G0W0@ωB97X-D3(BJ)//ωB97X-D3(BJ) gives gaseous Sn(CF3) (name: (trifluoromethyl)tin) (remark: not checked against measurements) a vertical ionization energy from occupied level 7 (counted from the HOMO, degenerate levels as one) of 15.2 eV, a vertical ionization energy from occupied level 8 (counted from the HOMO, degenerate levels as one) of 16.2 eV, a vertical ionization energy from occupied level 9 (counted from the HOMO, degenerate levels as one) of 18.9 eV, a vertical ionization energy from occupied level 10 (counted from the HOMO, degenerate levels as one) of 19.3 eV, a vertical ionization energy from occupied level 11 (counted from the HOMO, degenerate levels as one) of 19.3 eV and a vertical ionization energy from occupied level 12 (counted from the HOMO, degenerate levels as one) of 22.7 eV.
G0W0@ωB97X-D3(BJ)//ωB97X-D3(BJ) predicts that gaseous SiOI (name: iodooxosilicon) (remark: not checked against measurements) has a vertical ionization energy from occupied level 7 (counted from the HOMO, degenerate levels as one) of 13.3 eV, a vertical ionization energy from occupied level 8 (counted from the HOMO, degenerate levels as one) of 15.2 eV, a vertical ionization energy from occupied level 9 (counted from the HOMO, degenerate levels as one) of 15.9 eV, a vertical ionization energy from occupied level 10 (counted from the HOMO, degenerate levels as one) of 22.2 eV, a vertical ionization energy from occupied level 11 (counted from the HOMO, degenerate levels as one) of 28.7 eV and a vertical ionization energy from occupied level 12 (counted from the HOMO, degenerate levels as one) of 29.3 eV.
G0W0@ωB97X-D3(BJ)//ωB97X-D3(BJ) gives gaseous Fe(dmbd)(CO)3 (name: tricarbonyl(2,3-dimethylbutadiene)iron) (remark: not checked against measurements) a vertical ionization energy from occupied level 7 (counted from the HOMO, degenerate levels as one) of 12.7 eV, a vertical ionization energy from occupied level 8 (counted from the HOMO, degenerate levels as one) of 13.3 eV, a vertical ionization energy from occupied level 9 (counted from the HOMO, degenerate levels as one) of 13.9 eV, a vertical ionization energy from occupied level 10 (counted from the HOMO, degenerate levels as one) of 14.4 eV, a vertical ionization energy from occupied level 11 (counted from the HOMO, degenerate levels as one) of 14.5 eV and a vertical ionization energy from occupied level 12 (counted from the HOMO, degenerate levels as one) of 14.6 eV.
G0W0@ωB97X-D3(BJ)//ωB97X-D3(BJ) predicts that gaseous WF2(OH) (name: difluoro(hydroxo)tungsten) (remark: not checked against measurements; a ground state's spin is unsure) has a vertical ionization energy from occupied level 7 (counted from the HOMO, degenerate levels as one) of 15.3 eV, a vertical ionization energy from occupied level 8 (counted from the HOMO, degenerate levels as one) of 15.8 eV, a vertical ionization energy from occupied level 9 (counted from the HOMO, degenerate levels as one) of 16.3 eV, a vertical ionization energy from occupied level 10 (counted from the HOMO, degenerate levels as one) of 17.8 eV, a vertical ionization energy from occupied level 11 (counted from the HOMO, degenerate levels as one) of 31.5 eV and a vertical ionization energy from occupied level 12 (counted from the HOMO, degenerate levels as one) of 35.9 eV.
G0W0@ωB97X-D3(BJ)//ωB97X-D3(BJ) gives gaseous Mo(C4H6)(CO)2 (name: (butadiene)dicarbonylmolybdenum) (remark: not checked against measurements) a vertical ionization energy from occupied level 7 (counted from the HOMO, degenerate levels as one) of 13.8 eV, a vertical ionization energy from occupied level 8 (counted from the HOMO, degenerate levels as one) of 14.3 eV, a vertical ionization energy from occupied level 9 (counted from the HOMO, degenerate levels as one) of 14.3 eV, a vertical ionization energy from occupied level 10 (counted from the HOMO, degenerate levels as one) of 14.9 eV, a vertical ionization energy from occupied level 11 (counted from the HOMO, degenerate levels as one) of 15.2 eV and a vertical ionization energy from occupied level 12 (counted from the HOMO, degenerate levels as one) of 17.0 eV.
G0W0@ωB97X-D3(BJ)//ωB97X-D3(BJ) gives gaseous FeCpEt(CO)2 (name: dicarbonyl(cyclopentadienyl)(ethyl)iron) (remark: not checked against measurements) a vertical ionization energy from occupied level 7 (counted from the HOMO, degenerate levels as one) of 11.9 eV, a vertical ionization energy from occupied level 8 (counted from the HOMO, degenerate levels as one) of 12.3 eV, a vertical ionization energy from occupied level 9 (counted from the HOMO, degenerate levels as one) of 13.4 eV, a vertical ionization energy from occupied level 10 (counted from the HOMO, degenerate levels as one) of 13.6 eV, a vertical ionization energy from occupied level 11 (counted from the HOMO, degenerate levels as one) of 14.1 eV and a vertical ionization energy from occupied level 12 (counted from the HOMO, degenerate levels as one) of 14.3 eV.
G0W0@ωB97X-D3(BJ)//ωB97X-D3(BJ) predicts that gaseous WCl5(NHMe2) (name: pentachloro(dimethylamine)tungsten) (remark: not checked against measurements) has a vertical ionization energy from occupied level 7 (counted from the HOMO, degenerate levels as one) of 12.5 eV, a vertical ionization energy from occupied level 8 (counted from the HOMO, degenerate levels as one) of 12.5 eV, a vertical ionization energy from occupied level 9 (counted from the HOMO, degenerate levels as one) of 12.8 eV, a vertical ionization energy from occupied level 10 (counted from the HOMO, degenerate levels as one) of 12.9 eV, a vertical ionization energy from occupied level 11 (counted from the HOMO, degenerate levels as one) of 13.2 eV and a vertical ionization energy from occupied level 12 (counted from the HOMO, degenerate levels as one) of 13.5 eV.
G0W0@ωB97X-D3(BJ)//ωB97X-D3(BJ) gives gaseous Si(tBu)Cl3 (name: (tert-butyl)trichlorosilane) a vertical ionization energy from occupied level 7 (counted from the HOMO, degenerate levels as one) of 13.6 eV, a vertical ionization energy from occupied level 8 (counted from the HOMO, degenerate levels as one) of 14.0 eV, a vertical ionization energy from occupied level 9 (counted from the HOMO, degenerate levels as one) of 14.7 eV, a vertical ionization energy from occupied level 10 (counted from the HOMO, degenerate levels as one) of 15.6 eV, a vertical ionization energy from occupied level 11 (counted from the HOMO, degenerate levels as one) of 16.0 eV and a vertical ionization energy from occupied level 12 (counted from the HOMO, degenerate levels as one) of 17.3 eV.
G0W0@ωB97X-D3(BJ)//ωB97X-D3(BJ) gives gaseous W(NH2)3 (name: triamidotungsten) (remark: not checked against measurements) a vertical ionization energy from occupied level 7 (counted from the HOMO, degenerate levels as one) of 14.0 eV, a vertical ionization energy from occupied level 8 (counted from the HOMO, degenerate levels as one) of 15.9 eV and a vertical ionization energy from occupied level 9 (counted from the HOMO, degenerate levels as one) of 25.5 eV.
G0W0@ωB97X-D3(BJ)//ωB97X-D3(BJ) predicts that gaseous Zr(OMe)4(NH3) (name: amminetetramethoxozirconium) (remark: not checked against measurements) has a vertical ionization energy from occupied level 7 (counted from the HOMO, degenerate levels as one) of 14.7 eV, a vertical ionization energy from occupied level 8 (counted from the HOMO, degenerate levels as one) of 14.8 eV, a vertical ionization energy from occupied level 9 (counted from the HOMO, degenerate levels as one) of 15.0 eV, a vertical ionization energy from occupied level 10 (counted from the HOMO, degenerate levels as one) of 15.0 eV, a vertical ionization energy from occupied level 11 (counted from the HOMO, degenerate levels as one) of 15.2 eV and a vertical ionization energy from occupied level 12 (counted from the HOMO, degenerate levels as one) of 17.5 eV.
G0W0@ωB97X-D3(BJ)//ωB97X-D3(BJ) gives gaseous Hf(NEt2)2 (name: bis(diethylamido)hafnium) (remark: not checked against measurements) a vertical ionization energy from occupied level 7 (counted from the HOMO, degenerate levels as one) of 12.6 eV, a vertical ionization energy from occupied level 8 (counted from the HOMO, degenerate levels as one) of 13.0 eV, a vertical ionization energy from occupied level 9 (counted from the HOMO, degenerate levels as one) of 13.5 eV, a vertical ionization energy from occupied level 10 (counted from the HOMO, degenerate levels as one) of 14.0 eV, a vertical ionization energy from occupied level 11 (counted from the HOMO, degenerate levels as one) of 14.4 eV and a vertical ionization energy from occupied level 12 (counted from the HOMO, degenerate levels as one) of 15.9 eV.
G0W0@ωB97X-D3(BJ)//ωB97X-D3(BJ) gives gaseous Y(EtCp)2 (name: bis(ethylcyclopentadienyl)yttrium) (remark: not checked against measurements) a vertical ionization energy from occupied level 7 (counted from the HOMO, degenerate levels as one) of 12.6 eV, a vertical ionization energy from occupied level 8 (counted from the HOMO, degenerate levels as one) of 13.1 eV, a vertical ionization energy from occupied level 9 (counted from the HOMO, degenerate levels as one) of 13.4 eV, a vertical ionization energy from occupied level 10 (counted from the HOMO, degenerate levels as one) of 13.5 eV, a vertical ionization energy from occupied level 11 (counted from the HOMO, degenerate levels as one) of 13.6 eV and a vertical ionization energy from occupied level 12 (counted from the HOMO, degenerate levels as one) of 14.5 eV.
G0W0@ωB97X-D3(BJ)//ωB97X-D3(BJ) predicts that gaseous Ni(O2CH)2 (name: bis(formato)nickel) (remark: not checked against measurements; a ground state's spin is unsure) has a vertical ionization energy from occupied level 7 (counted from the HOMO, degenerate levels as one) of 12.3 eV, a vertical ionization energy from occupied level 8 (counted from the HOMO, degenerate levels as one) of 12.3 eV, a vertical ionization energy from occupied level 9 (counted from the HOMO, degenerate levels as one) of 12.6 eV, a vertical ionization energy from occupied level 10 (counted from the HOMO, degenerate levels as one) of 12.9 eV, a vertical ionization energy from occupied level 11 (counted from the HOMO, degenerate levels as one) of 13.1 eV and a vertical ionization energy from occupied level 12 (counted from the HOMO, degenerate levels as one) of 13.4 eV.
G0W0@ωB97X-D3(BJ)//ωB97X-D3(BJ) gives gaseous InEt(hmds) (name: (bis(trimethylsilyl)amido)(ethyl)indium) (remark: not checked against measurements) a vertical ionization energy from occupied level 7 (counted from the HOMO, degenerate levels as one) of 10.9 eV, a vertical ionization energy from occupied level 8 (counted from the HOMO, degenerate levels as one) of 11.2 eV, a vertical ionization energy from occupied level 9 (counted from the HOMO, degenerate levels as one) of 11.5 eV, a vertical ionization energy from occupied level 10 (counted from the HOMO, degenerate levels as one) of 12.3 eV, a vertical ionization energy from occupied level 11 (counted from the HOMO, degenerate levels as one) of 12.5 eV and a vertical ionization energy from occupied level 12 (counted from the HOMO, degenerate levels as one) of 13.0 eV.
G0W0@ωB97X-D3(BJ)//ωB97X-D3(BJ) gives gaseous Rh(iPr-amd)(CO)2 (name: dicarbonyl(N,N'-diisopropylacetamidinato)rhodium) (remark: not checked against measurements) a vertical ionization energy from occupied level 7 (counted from the HOMO, degenerate levels as one) of 10.9 eV, a vertical ionization energy from occupied level 8 (counted from the HOMO, degenerate levels as one) of 11.6 eV, a vertical ionization energy from occupied level 9 (counted from the HOMO, degenerate levels as one) of 12.2 eV, a vertical ionization energy from occupied level 10 (counted from the HOMO, degenerate levels as one) of 12.5 eV, a vertical ionization energy from occupied level 11 (counted from the HOMO, degenerate levels as one) of 12.8 eV and a vertical ionization energy from occupied level 12 (counted from the HOMO, degenerate levels as one) of 13.7 eV.
G0W0@ωB97X-D3(BJ)//ωB97X-D3(BJ) predicts that gaseous SiMe3(CH2tBu) (name: trimethyl(neopentyl)silane) has a vertical ionization energy from occupied level 7 (counted from the HOMO, degenerate levels as one) of 13.7 eV, a vertical ionization energy from occupied level 8 (counted from the HOMO, degenerate levels as one) of 14.1 eV, a vertical ionization energy from occupied level 9 (counted from the HOMO, degenerate levels as one) of 14.4 eV, a vertical ionization energy from occupied level 10 (counted from the HOMO, degenerate levels as one) of 14.9 eV, a vertical ionization energy from occupied level 11 (counted from the HOMO, degenerate levels as one) of 15.4 eV and a vertical ionization energy from occupied level 12 (counted from the HOMO, degenerate levels as one) of 15.7 eV.